Simulation summary

hafnon (HfSiO4), Sn at the Hf position, lowest-energy configuration for each charge state | DD-r²SCAN (remark: not checked against measurements) | relaxation volume in charge state 0 -1.8 Å³ | strain derivative of the formation energy in charge state 0 under tensile biaxial strain in the (001) plane 72 meV/% | slope of defect formation energy vs. axial tensile strain, uniaxial stress in the [100] direction, q = 0 34 meV/%
Al(CH3)3I* + TiI3* -> Al(CH3)2I* + Ti(CH3)I3* on Al-terminated Al3Ti (110) | harmonic transition-state theory on r²SCAN+rVV10//rev-vdW-DF2 (remark: the same calculation in rev-vdW-DF2 missed its lab check on barriers; may include the slab's own magnetism; only an estimate, as no saddle converged) | 200 °C forward rate constant per site at unit coverages, log10(k/s⁻¹) 7.7 | 300 °C forward rate constant per site at unit coverages, log10(k/s⁻¹) 8.6 | 400 °C forward rate constant per site at unit coverages, log10(k/s⁻¹) 9.1
OH/4H-SiC(0001) (1 OH on every top-layer Si), N atom (in C5H9N2, which has no bond to the surface; bonded to 3 C; one of 2 alike) of reacted 1,3-dimethylimidazol-2-ylidene (turned into C5H9N2 (with H from the slab, with no bond to the surface)), at a coverage of 1.02/nm² | r²SCAN ΔSCF on r²SCAN+rVV10 geometries (remark: an idealized termination; other products may be lower; less sure, as electrons probably drifted into a level that the hole pulls down) | binding energy Eb of the nitrogen 1s level with respect to the vacuum level of the surface without adsorbates (calibrated to one measured line) 407.55 eV
amorphous InGaZnO4 with 6.9 OH per nm², Si atom (bonded to 3 H and N; one of 2 alike) of intact adsorbed trisilylamine, coverage 0.86 per nm² | r²SCAN ΔSCF on r²SCAN+rVV10 geometries (remark: its lab check passed, but had no case like this; one small patch, and a learned potential made the glass; the surface is metastable, as it has a lower form; at best metastable, as a reacted form is lower) | binding energy Eb of the silicon 2p3/2 level with respect to the vacuum level of the surface without adsorbates (calibrated to one measured line) 105.87 eV
hydrogen interstitial (H_i) in a-In-Ga-Zn-O with In:Ga:Zn = 2:1:2 | DD-PBE0 (remark: a learned potential made the glass; not checked against measurements) | standard deviation over sites of the (+1/-1) transition level (only hydride configurations counted for charge -1) 0.18 eV
gas-phase reaction Sn(NMe2)4 → SnH(NMe2)3 + MeN=CH2 | r²SCAN-D4//PBE0-D3(BJ) (remark: not checked against measurements) | single-step enthalpy barrier at 298 K 204.6 kJ/mol
solid Ti(C7H7)(C5H4Me) (C7H7 has SMILES C1=CC=C[CH-]C=C1), molecular crystal, space group P21/c, 4 formula units per primitive cell, hypothetical packing copied from the Zr analogue | rev-vdW-DF2 (remark: this method missed its lab check on differences between like compounds; this functional's sublimation energies depend on the pseudopotentials) | electronic energy change on sublimation (no vibrational terms) 103.9 kJ/mol | heat of sublimation at 298 K 98.2 kJ/mol | negative of the intermolecular contribution to the lattice energy (−U_inter) 105.4 kJ/mol | conformational energy change from the in-crystal to the relaxed gas-phase geometry -1.5 kJ/mol
gas-phase dissociative ionization e⁻ + AlMe(CF3) → AlMe⁺ + CF3 + 2 e⁻ | CCSD(T)//ωB97X-D3(BJ) (remark: not checked against measurements) | thermochemical threshold Eth(0 K) 9.68 eV
CO2(ads) → CO(ads) + O(ads) on NiAl(110) with mixed Al/Ni termination | RPBE//rev-vdW-DF2 (remark: the reactant is unbound in this method, so this means little) | activation energy from the adsorbed reactant 0.59 eV
Ru in P63/mmc, solute Ag on the (0001) surface, unreconstructed, with the A step (close-packed, with a square microfacet), on the vicinal (01-19) surface with terraces 10.5 Å wide on average, between A and B steps in turn, one Ag per 8.1 Å of step, with Ag as an adatom on the terrace, in an fcc hollow | DFT-PBEsol | height relative to the unrelaxed terrace 2.16 Å | d_min(Ag-Ru) 2.71 Å
gaseous Pd(CO), name: carbonylpalladium | ωB97M-V//ωB97X-D3(BJ) | Pd(5s) character of the attached electron's orbital at the anion's equilibrium geometry 54 % | C(2s) character of the attached electron's orbital at the anion's equilibrium geometry 6 % | fraction of the excess-electron orbital not spanned by the occupied free-atom shells at the anion equilibrium geometry 36 % | root-mean-square orbital radius r_rms of the excess electron (relaxed anion) 2.7 Å
gas-phase reaction Rh(allyl)(CO)3 → Rh(allyl)(CO)2 + CO | a collision-limit estimate on PBE0-D3(BJ) (remark: not checked against measurements) | upper-bound log10 k(p→∞) at 200 °C, with k in s⁻¹ 12.2